Calculated properties

formula & space group & system & theory & remark & result \\
\hline
HfZrTi2Si8 & Pmm2 & Lu substituting for Zr, 1 in 4 & r²SCAN+SOC & - & density of states within about 0.4 eV of the Fermi level 0.233 states/eV per atom \\
In2Al3P2As3 & C2 & - & r²SCAN+SOC & - & hole mass (harmonic mean over directions) 0.260 m_e \\
HfNb2Mo3 & P4/mmm & - & hybrid DFT (HSE06) & - & density of states within about 0.4 eV of the Fermi level 0.901 states/eV per atom \\
triclinic KNa₂YBr₃Cl₃ & P1 & - & PET-MAD-S 1.6 (machine-learned potential) & - & bulk modulus 17 GPa \\
trigonal HfZr₂S₆ & P3̄1m & - & PET-MAD-S 1.6+D3(BJ) (machine-learned potential) & - & volume 22.6 Å³ per atom \\
trigonal ZrIrAs & P31m & Si-for-As substitution (SiAs) (next to 3 Ir and 6 Zr), 1 out of 9 & hybrid DFT (HSE06) & doubtful: the average over energy may be far from the value at the Fermi level itself, and can even change the other way & density of states within about 0.4 eV of the Fermi level 0.426 states/eV per atom \\
monoclinic Ba₂Ir₂AlIn₇ & P2/m & - & PET-OMat-S (machine-learned potential) & - & volume 25.5 Å³ per atom \\
orthorhombic Au₈Ag₃Al₂ & Cmmm & (010) face, 22.4 Å thick layer & HSE12 & - & density of states within about 0.2 eV of the Fermi level 0.254 states/eV per atom \\
Sn5CdTe5Se & Cm & - & hybrid DFT (HSE06) & doubtful: so small a gap may close between the k-points & calculated band gap 0.08 eV \\
RbKZn2P2 & P-3m1 & (11-20) surface, 4.0 Å film & DFT (r2SCAN) & - & mean distance to the nearest neighbour 2.580 Å; distance between the film's outermost nuclei 4.218 Å; shortest distance between two atoms 2.197 Å \\
orthorhombic CaMg₄Rh & Pmma & - & DFT (PBEsol) & - & density of states within about 0.4 eV of the Fermi level 0.537 states/eV per atom \\
trigonal CrCdO₆I & P312 & (112̄0) face, 10.2 Å thick layer & DFT (r2SCAN) & not the ground state & surface energy 0.76 J/m² \\
cubic MnCu₂In & Fm3̄m & (110) face, 8.6 Å thick layer & SCAN+rVV10 & - & density of states within about 0.2 eV of the Fermi level 0.450 states/eV per atom; largest spin moment on one atom 4.285 μB \\
rhombohedral PtFeO₂ & R3̄m & (112̄0) face, 4.2 Å thick layer & DFT (r2SCAN) & - & density of states within about 0.2 eV of the Fermi level 0.390 states/eV per atom; spin polarisation near the Fermi level 52.15 %; largest spin moment on one atom 3.897 μB \\
cubic K₂NaCrH₆ & Fm3̄m & (110) face, 11.4 Å thick layer & DFT (r2SCAN) & - & surface energy 0.51 J/m² \\
monoclinic MnAuSe₄ & P2/m & Cd-for-Mn substitution (CdMn), 25% Cd substitution & DFT-LDA & - & density of states within about 0.4 eV of the Fermi level 0.431 states/eV per atom; spin polarisation near the Fermi level -29.69 %; net spin moment of the cell 6.52 μB; largest spin moment on one atom 2.307 μB \\